DFT results

Calculations on C26H38N4NiO4 in P-1, #2 with r2SCAN+rVV10 yield an occupation n_2p per N atom of 3.3, a VBM-referenced center of mass of the occupied N 2p partial DOS of -5.21 eV, an occupation n_1s per H atom of 0.7, a VBM-referenced center of mass of the occupied H 1s partial DOS of -6.30 eV, an occupation n_3d per Ni atom of 8.3 and a VBM-referenced center of mass of the occupied Ni 3d partial DOS of -1.91 eV.

Calculations on PaVO4F in C2/m with r²SCAN yield an occupation n_2p per O atom of 4.7, a VBM-referenced center of mass of the occupied O 2p partial DOS of -4.65 eV, an occupation n_2p per F atom of 5.4 and a VBM-referenced center of mass of the occupied F 2p partial DOS of -5.71 eV.

Calculations on CaCrO4·H2O in Pbca with r²SCAN yield an occupation n_3d per Cr atom of 3.9, a VBM-referenced center of mass of the occupied Cr 3d partial DOS of -3.46 eV, an occupation n_2p per O atom of 4.8, a VBM-referenced center of mass of the occupied O 2p partial DOS of -2.11 eV, an occupation n_1s per H atom of 0.3 and a VBM-referenced center of mass of the occupied H 1s partial DOS of -6.44 eV.

Calculations on Ac2N2Te in C2/c, #15 with r²SCAN yield an occupation n_5s per Te atom of 1.6, a VBM-referenced center of mass of the occupied Te 5s partial DOS of -11.05 eV, an occupation n_5p per Te atom of 4.4 and a VBM-referenced center of mass of the occupied Te 5p partial DOS of -2.65 eV.

With r²SCAN, we obtain for Pb4Pt2Sb2O13 in Imm2, #44 an occupation n_5s per Sb atom of 0.7, a VBM-referenced center of mass of the occupied Sb 5s partial DOS of -10.00 eV, an occupation n_5p per Sb atom of 1.1, a VBM-referenced center of mass of the occupied Sb 5p partial DOS of -6.73 eV, an occupation n_2p per O atom of 5.0 and a VBM-referenced center of mass of the occupied O 2p partial DOS of -4.40 eV.

With r²SCAN, we obtain for ruthenium diselenide in Pnnm, #58 an occupation n_4d per Ru atom of 7.2, a VBM-referenced center of mass of the occupied Ru 4d partial DOS of -2.12 eV, an occupation n_4p per Se atom of 4.1 and a VBM-referenced center of mass of the occupied Se 4p partial DOS of -4.17 eV.

Calculations on Tl3Pu2TiSe6 in C2/m with r2SCAN+rVV10 yield an occupation n_6s per Tl atom of 1.9, a VBM-referenced center of mass of the occupied Tl 6s partial DOS of -5.19 eV, an occupation n_6p per Tl atom of 0.9, an occupation n_6d per Pu atom of 2.0, an occupation n_5f per Pu atom of 5.4 and a VBM-referenced center of mass of the occupied Pu 5f partial DOS of -0.84 eV.

Calculations on MgCoB4 in Pbam, #55 with r²SCAN yield an occupation n_3d per Co atom of 7.7, a Co 3d-band center vs. E_F (occupied states) of -2.71 eV, an occupation n_2p per B atom of 2.8 and a B 2p-band center vs. E_F (occupied states) of -5.10 eV.

With r2SCAN+rVV10, we obtain for C11H12Cl4CuN2 in C2/c, #15 an occupation n_2p per C atom of 2.7, a VBM-referenced center of mass of the occupied C 2p partial DOS of -5.52 eV, an occupation n_3p per Cl atom of 5.6 and a VBM-referenced center of mass of the occupied Cl 3p partial DOS of -1.52 eV.

With r²SCAN, we obtain for PdCu3Zn4 in I4/mmm, #139 an occupation n_4d per Pd atom of 9.6, a Pd 4d-band center vs. E_F (occupied states) of -3.50 eV, an occupation n_3d per Cu atom of 9.8, a Cu 3d-band center vs. E_F (occupied states) of -3.29 eV, an occupation n_3d per Zn atom of 10 and a Zn 3d-band center vs. E_F (occupied states) of -7.68 eV.

Calculations on Au8Ge3Bi3 in C2/m, #12 with r²SCAN yield an occupation n_6s per Bi atom of 1.9, a Bi 6s-band center vs. E_F (occupied states) of -11.06 eV, an occupation n_6p per Bi atom of 3.1 and a Bi 6p-band center vs. E_F (occupied states) of -3.32 eV.

With r²SCAN, we obtain for Ni2PdZn4 in I4/mmm, #139 an occupation n_3d per Ni atom of 9.1, a Ni 3d-band center vs. E_F (occupied states) of -1.75 eV, an occupation n_4d per Pd atom of 9.6, a Pd 4d-band center vs. E_F (occupied states) of -3.73 eV, an occupation n_3d per Zn atom of 10 and a Zn 3d-band center vs. E_F (occupied states) of -7.40 eV.

Calculations on LaCu2SbAs in P4/nmm, #129 with r²SCAN yield an occupation n_4p per As atom of 3.7 and an As 4p-band center vs. E_F (occupied states) of -3.84 eV.

With r²SCAN, we obtain for HfPtIn in P-62c an occupation n_5p per In atom of 2.4 and an In 5p-band center vs. E_F (occupied states) of -3.38 eV.

With r²SCAN, we obtain for Rb2PbAs2O7 in C2/c, #15 an occupation n_4s per As atom of 0.5, a VBM-referenced center of mass of the occupied As 4s partial DOS of -8.64 eV, an occupation n_4p per As atom of 1.2, a VBM-referenced center of mass of the occupied As 4p partial DOS of -4.76 eV, an occupation n_2p per O atom of 5.0 and a VBM-referenced center of mass of the occupied O 2p partial DOS of -2.53 eV.

With r2SCAN+rVV10, we obtain for C12H11ClN2O in P21 an occupation n_2p per C atom of 2.7, a VBM-referenced center of mass of the occupied C 2p partial DOS of -4.63 eV, an occupation n_1s per H atom of 0.7, a VBM-referenced center of mass of the occupied H 1s partial DOS of -5.33 eV, an occupation n_2p per O atom of 4.7 and a VBM-referenced center of mass of the occupied O 2p partial DOS of -2.74 eV.

Calculations on Sr4IrO6 in R-3c, #167 with r²SCAN yield an occupation n_5d per Ir atom of 6.8, a VBM-referenced center of mass of the occupied Ir 5d partial DOS of -3.56 eV, an occupation n_2p per O atom of 5.2 and a VBM-referenced center of mass of the occupied O 2p partial DOS of -3.30 eV.

Calculations on YRh4Ga3 in R-3m, #166 with r²SCAN yield an occupation n_4d per Y atom of 2.1, an Y 4d-band center vs. E_F (occupied states) of -3.30 eV, an occupation n_4d per Rh atom of 8.4, a Rh 4d-band center vs. E_F (occupied states) of -2.81 eV, an occupation n_4s per Ga atom of 1.0 and a Ga 4s-band center vs. E_F (occupied states) of -7.62 eV.

Calculations on Ba2ZnAs2 in Cmc21, #36 with r2SCAN+rVV10 yield an occupation n_4p per As atom of 4.8 and a VBM-referenced center of mass of the occupied As 4p partial DOS of -1.74 eV.

With r2SCAN+U, we obtain for Rb3Y3PuO8 in R-3m an occupation n_5f per Pu atom of 4.8, a VBM-referenced center of mass of the occupied Pu 5f partial DOS of -1.20 eV, an occupation n_2p per O atom of 5.0 and a VBM-referenced center of mass of the occupied O 2p partial DOS of -2.46 eV.

With r²SCAN, we obtain for NdEuCuS3 in Pnma, #62 an occupation n_5d per Nd atom of 1.9, an occupation n_5d per Eu atom of 1.5, an occupation n_4f per Eu atom of 6.9, a VBM-referenced center of mass of the occupied Eu 4f partial DOS of -0.09 eV, an occupation n_3d per Cu atom of 9.7 and a VBM-referenced center of mass of the occupied Cu 3d partial DOS of -3.12 eV.

With r²SCAN, we obtain for LiCaGa4 in P-6m2 an occupation n_4s per Ga atom of 1.1, a Ga 4s-band center vs. E_F (occupied states) of -6.53 eV, an occupation n_4p per Ga atom of 2.4 and a Ga 4p-band center vs. E_F (occupied states) of -2.74 eV.

With r²SCAN, we obtain for AcP3N6 in Ibam, #72 an occupation n_6d per Ac atom of 1.1, a VBM-referenced center of mass of the occupied Ac 6d partial DOS of -3.40 eV, an occupation n_5f per Ac atom of 0.4, a VBM-referenced center of mass of the occupied Ac 5f partial DOS of -2.84 eV, an occupation n_3p per P atom of 1.6 and a VBM-referenced center of mass of the occupied P 3p partial DOS of -6.02 eV.

Calculations on Ba2MnTiO6 in Fm-3m with r2SCAN+U yield an occupation n_2p per O atom of 5.1 and a VBM-referenced center of mass of the occupied O 2p partial DOS of -2.05 eV.

Calculations on Pb4IF7 in Cmcm with r²SCAN yield an occupation n_6s per Pb atom of 1.9, a VBM-referenced center of mass of the occupied Pb 6s partial DOS of -5.58 eV, an occupation n_6p per Pb atom of 0.8, a VBM-referenced center of mass of the occupied Pb 6p partial DOS of -3.93 eV, an occupation n_5p per I atom of 5.4 and a VBM-referenced center of mass of the occupied I 5p partial DOS of -0.77 eV.

With r²SCAN, we obtain for PbCd(SeO3)2 in R-3 an occupation n_4p per Se atom of 2.1, a VBM-referenced center of mass of the occupied Se 4p partial DOS of -5.00 eV, an occupation n_2p per O atom of 4.9 and a VBM-referenced center of mass of the occupied O 2p partial DOS of -2.88 eV.

With r2SCAN+U, we obtain for FrMnF3 in R-3m, #166 an occupation n_3d per Mn atom of 5.2, a VBM-referenced center of mass of the occupied Mn 3d partial DOS of -1.94 eV, an occupation n_2p per F atom of 5.8 and a VBM-referenced center of mass of the occupied F 2p partial DOS of -3.91 eV.

With r²SCAN, we obtain for BaLaPt8B2 in P6/mmm, #191 an occupation n_5p per Ba atom of 5.9, a Ba 5p-band center vs. E_F (occupied states) of -13.06 eV, an occupation n_5d per La atom of 1.9, a La 5d-band center vs. E_F (occupied states) of -3.03 eV, an occupation n_4f per La atom of 0.2 and a La 4f-band center vs. E_F (occupied states) of -1.95 eV.

Calculations on Hf3Ti2Ir3 in P63/mcm, #193 with r²SCAN yield an occupation n_5d per Hf atom of 3.0, a Hf 5d-band center vs. E_F (occupied states) of -2.49 eV, an occupation n_3d per Ti atom of 2.9, a Ti 3d-band center vs. E_F (occupied states) of -2.06 eV, an occupation n_5d per Ir atom of 7.9 and an Ir 5d-band center vs. E_F (occupied states) of -3.37 eV.

With r2SCAN+rVV10, we obtain for TlMnPuSe3 in Cmcm, #63 an occupation n_6s per Tl atom of 1.9, a VBM-referenced center of mass of the occupied Tl 6s partial DOS of -4.99 eV, an occupation n_6p per Tl atom of 0.9, an occupation n_3d per Mn atom of 5.3, a VBM-referenced center of mass of the occupied Mn 3d partial DOS of -3.34 eV and an occupation n_6d per Pu atom of 2.1.

Calculations on La3Ni3Al in Cmcm, #63 with r²SCAN yield an occupation n_3p per Al atom of 2.2 and an Al 3p-band center vs. E_F (occupied states) of -2.29 eV.

With r²SCAN, we obtain for Pd9Bi2Sb in P4/mmm an occupation n_5s per Sb atom of 1.6, a Sb 5s-band center vs. E_F (occupied states) of -10.19 eV, an occupation n_5p per Sb atom of 3.1 and a Sb 5p-band center vs. E_F (occupied states) of -5.03 eV.